DFT results

formula, case, functional, remark, zero-point energy contribution to the forward reaction barrier for hydrogen (¹H) [eV], "ZPE correction to Ea,fwd with D in place of H [eV]", zero-point energy correction to the reverse barrier for hydrogen [eV], ZPE correction to the reverse activation energy (D) [eV], "ZPE(final state) − ZPE(initial state), H isotope [eV]", ΔZPE of reaction for D [eV]
a Si dangling bond (backed by two Si and one O) near the interface of HfO2/SiO2 on Si(001) (model 2), "0.5 Å into the Si from interface 1, the upper (001) face of Si against SiO2, total charge 0, reaction: Si• + NH3 → Si-NH2 + H", DFT-r2SCAN, "one path at one site in one model; the bonds that change differ from those named; the released atom ends up bonded, not free; only H's modes are counted; not checked against measurements", -0.220, -0.155, -0.094, -0.067, -0.125, -0.089
Si dangling bond backed by two Si and one Ge near the interface of the HfO2/SiO2 stack on Si0.5Ge0.5(001) strained to Si, "0.5 Å into the Si0.5Ge0.5 from interface 1, the upper (001) face of Si0.5Ge0.5 against SiO2, total charge 0, reaction: Si-H → bare Si + H in a nearby bond", DFT-r2SCAN, one path at one site in one model; the products have a lower arrangement; only H's modes are counted; the same calculation in HSE06 missed its lab check, -0.060, -0.042, -0.071, -0.050, 0.011, 0.008
"In DB (neighbors: 2 P, 1 O) near the Al2O3/InP(001) interface (In-terminated InP)", "0.4 Å into the InP from interface 2, the lower cation-terminated (001) face of InP against Al2O3, total charge 0, reaction: In-H + H2O → In-OH + H2", DFT-r2SCAN, one path at one site in one model; an end point may not be fully relaxed; the path dips below its start; only H's modes are counted; not checked against measurements, -0.104, -0.074, 0.023, 0.017, -0.128, -0.090
oxygen vacancy near the interface of germanium (001) with GeO2, "1.9 Å into the amorphous GeO2 from interface 1, total charge +1, reaction: Ge-H-Ge → Ge-Ge + H on a nearby anion", DFT-r2SCAN, one path at one site in one model; the products have a lower arrangement; only H's modes are counted; not checked against measurements, -0.070, -0.049, -0.179, -0.126, 0.109, 0.077
Si_2O≡Si dangling bond near the Si(001)/HfO2 interface, "0.6 Å into the Si from interface 2, the lower (001) face of Si against HfO2, total charge -1, reaction: Si-H → bare Si + H in a nearby bond", DFT-r2SCAN, "one path at one site in one model; a carrier stays in the bands, so the reacting atoms have another charge; only H's modes are counted; the same calculation in HSE06 missed its lab check", -0.055, -0.039, -0.049, -0.035, -0.006, -0.004
As dangling bond with three Ga back bonds close to the interface of HfO2 on (110) GaAs, "1.3 Å into the GaAs from interface 1, the upper (110) face of GaAs against HfO2, total charge 0, reaction: As• + H2O → As-OH + H", DFT-r2SCAN, "one path at one site in one model; the released atom ends up bonded, not free; only H's modes are counted, with one too many at the saddle; not checked against measurements", -0.102, -0.072, 0.004, 0.003, -0.106, -0.075
an O dangling bond (backed by one Si) near the interface of SiO2 on Si(001) (model 3), "5.3 Å into the amorphous SiO2 from interface 1, total charge +1, reaction: O-H + H on an anion → bare O + H2", DFT-r2SCAN, one path at one site in one model; only H's modes are counted; not checked against measurements, -0.259, -0.183, -0.028, -0.020, -0.231, -0.163